Within GFN1-xTB (tight binding), CSi2N4 (P21/m) (+2% uniaxial strain along [010]) is found to have a lowest optical phonon at the zone centre (negative if imaginary) of 153.6 cm⁻¹.